DFT results

With r2SCAN meta-GGA, we obtain for tetragonal Ga2Be2La (I4/mmm, No. 139) a r2SCAN resistivity of a square wire of width 8 nm at 300 K of 33.2 μΩ·cm.
With r²SCAN+rVV10, we obtain for orthorhombic CaLiAs (Pnma, No. 62) a ρ of 3.33 g/cm^3 and an energy of cohesion of 3.54 eV/atom.